{"compound": "OZn", "space_group": "P6_3mc, hexagonal", "system": "intrinsic I_1 fault on the (0001) plane, normal strain of −3% across the plane (negative = compressive), σ_⊥ held at the resulting value and its work included", "method": "r2SCAN", "dilatation normal to the fault plane [Å]": 0.016, "potential energy offset for electrons across the fault, cation-face side minus anion-face side [eV]": -0.115}
{"compound": "C", "space_group": "Fd-3m, cubic", "system": "(111) intrinsic stacking fault, p = 2×10²⁰ cm⁻³", "method": "r2SCAN", "dilatation normal to the fault plane [Å]": 0.057}
{"compound": "AlNi", "space_group": "Pm-3m, cubic", "system": "APB on (112), displacement vector 1/2[11-1]", "method": "r2SCAN", "remark": "rough", "dilatation normal to the fault plane [Å]": 0.14}
{"compound": "ZnS", "space_group": "F-43m", "system": "coherent twin boundary on (111), a rotation twin", "method": "r2SCAN", "dilatation normal to the fault plane [Å]": 0.009, "potential energy offset for electrons across the fault, cation-face side minus anion-face side [eV]": 0.011}
{"compound": "AsGa", "space_group": "F-43m, cubic", "system": "extrinsic (extra-plane) stacking fault on (111)", "method": "r2SCAN", "dilatation normal to the fault plane [Å]": 0.031, "potential energy offset for electrons across the fault, cation-face side minus anion-face side [eV]": -0.001}
{"compound": "GaP", "space_group": "F-43m, cubic", "system": "(111) intrinsic stacking fault, free-electron density of 2×10²⁰ /cm³", "method": "r2SCAN", "dilatation normal to the fault plane [Å]": 0.03}
{"compound": "the midpoint of the slip by 1/3[1-100] on (0001) in a random hcp Ru0.5Re0.5 alloy", "system": "without segregation", "method": "r2SCAN", "remark": "rough", "dilatation normal to the fault [Å]": 0.08}
{"compound": "AlSb", "space_group": "F-43m", "system": "coherent twin boundary on (111), a rotation twin, under 3% compressive strain along the plane's normal, counting the work against that constant stress", "method": "r2SCAN", "dilatation normal to the fault plane [Å]": 0.022, "potential energy offset for electrons across the fault, cation-face side minus anion-face side [eV]": 0.006}